First-principles data

| compound | symmetry | system | theory | remark | ²⁹Si isotropic hf coupling (Axx + Ayy + Azz)/3 [MHz] | ²⁹Si anisotropic hyperfine parameter b (with A∥ = a + 2b) [MHz] |
|---|---|---|---|---|---|---|
| diamond cubic Si | Fd-3m | Ni on Si's site, charge -2, spin 1, about C3v symmetry, nucleus: Si with 4 Si at 2.33 to 2.36 Å, 3.75 Å from the atom with the most spin, mean of 3 alike | PBEsol on HSE06 geometries | the isotropic part lacks core polarization | -10.4 | -1.45 |
| β-Si3N4 | P63/m | vacancy of N next to a vacancy of Si, charge 0, spin 1/2, on the N site with 3 Si at a mean 1.73 Å, about Cs symmetry, nucleus: Si with 4 N at 1.63 to 1.77 Å, 4.28 Å from the atom with the most spin, mean of 2 alike | r2SCAN on HSE06 geometries | the isotropic part lacks core polarization | 2.86 | -0.58 |
| alpha-quartz SiO2 | P3221 | Hf on Si's site next to a vacancy of O, charge -1, spin 1/2, about C1 symmetry, nucleus: Si with 4 O at 1.58 to 1.63 Å, 3.23 Å from the atom with the most spin | DD-PBE0 on HSE06 geometries | a lower, rearranged state exists; the isotropic part lacks core polarization | -12.9 | -0.85 |
| 4H-SiC | - | silicon–carbon divacancy (VSi–VC), 4H polytype, charge +1, spin 3/2, on the hexagonal site of C and the hexagonal site of Si, about C3v symmetry, nucleus: Si with 4 C at 1.88 to 1.89 Å, 4.61 Å from the atom with the most spin, mean of 3 alike | DD-PBE0 on HSE06 geometries | a state with opposed spins is lower; not HSE06's ground state; the isotropic part lacks core polarization | -1.92 | -0.46 |
| orthorhombic Si2N2O | Cmc2_1 | vacancy–B complex (VN–BSi), charge -1, spin 1/2, about C1 symmetry, nucleus: Si with 1 O at 1.65 Å, 2 N at 1.74 to 1.77 Å and 1 Si at 2.48 Å, 3.43 Å from the atom with the most spin | r2SCAN on HSE06 geometries | this charge is never the stable one; the isotropic part lacks core polarization | -463 | -19.5 |
| zinc-blende SiGe | F-43m | interstitial F, an ordered alloy, charge 0, spin 1/2, about Cs symmetry, nucleus: Si with 4 Ge at 2.38 to 2.40 Å, 5.51 Å from the atom with the most spin | PBEsol on HSE06 geometries | this charge is never the stable one; the isotropic part lacks core polarization | -28.7 | -2.32 |